Calculated properties

cubic IrMnHf$_2$ (Fm-3m), nickel substituting for iridium (Ni$_{\mathrm{Ir}}$), 1 in every 8 substituted; r²SCAN; density of states within about 0.4 eV of the Fermi level: 0.244 states/eV per atom; spin polarisation near the Fermi level: 8.21 %
cubic Co$_4$ZnMgS$_8$ (F-43m), neutral sulfur vacancy (V$_{\mathrm{S}}$) (next to 3 Co and 1 Mg), 28-atom simulation cell, with respect to the elemental phases; LDA (remark: doubtful: it includes the strain energy of another functional's geometry); formation energy: 2.77 eV
cubic AuYCaGe (F-43m), silicon substituting for germanium (Si$_{\mathrm{Ge}}$), 1 in every 8 substituted; r²SCAN; density of states within about 0.4 eV of the Fermi level: 0.305 states/eV per atom
InGa2Sb3 (C2221), (010) surface, 9.4 Å film; PBEsol; mean distance to the nearest neighbour: 2.860 Å; distance between the film's outermost nuclei: 7.727 Å; shortest distance between two atoms: 2.786 Å
orthorhombic SrCO$_3$ (Ama2); r²SCAN (remark: doubtful); hole mass (harmonic mean over directions): 3.917 m_e
triclinic Zr$_6$B$_2$CS$_3$ (P-1); r²SCAN; lattice constant a: 3.504 Å; lattice constant b: 7.307 Å; lattice constant c: 8.110 Å
rhombohedral Cu$_2$PtRh (R3m), (11-20) facet, 5.3 Å thin film; HSE06; work function: 4.88 eV
trigonal Nb$_3$Si$_5$C$_8$ (P3m1); r²SCAN; density of states within about 0.4 eV of the Fermi level: 0.326 states/eV per atom
SeS (P212121), P substituting for S (site 2 of 2), 1 in 16; DD-r2SCANH; computed gap between filled and empty levels: 1.336 eV; net spin moment of the cell: 1 μB; largest spin moment on one atom: 0.306 μB
orthorhombic Al$_2$CuAg$_2$ (Imm2), neutral silver-on-aluminum antisite (Ag$_{\mathrm{Al}}$) (next to 2 Ag, 6 Al and 4 Cu), 35-atom simulation cell, with respect to the elemental phases; r²SCAN (remark: doubtful); formation energy: 0.37 eV
tetragonal YCaS$_2$ (P4/mmm); PET-OMat-S (machine-learned potential); bulk modulus: 75 GPa
karrooite (Ti$_2$MgO$_5$) (Cmcm), zinc substituting for titanium (Zn$_{\mathrm{Ti}}$), 1 in every 12 substituted; r²SCAN; substitution energy: 9.51 eV